Calculated properties

With rev-vdW-DF2, we obtain for c-CH₂CH₂CH₂CHCHCH/Ir(211) a shortest C-Ir distance (adsorbate C, surface Ir) of 2.12 Å and a largest C-C bond length inside the adsorbate of 1.53 Å.